Computed values

- CdHgSeTe(11-20) (R3m), film 4.5 angstroms in thickness: DFT (PBEsol) conduction band minimum below the vacuum level 3.88 eV
- ordered Mg0.5Zn0.5O, (110) film, t_film ≈ 8 Å, surface ∥ parent {100}_cubic, outermost Zn → Ge: DFT (LDA) conduction band minimum below the vacuum level 2.27 eV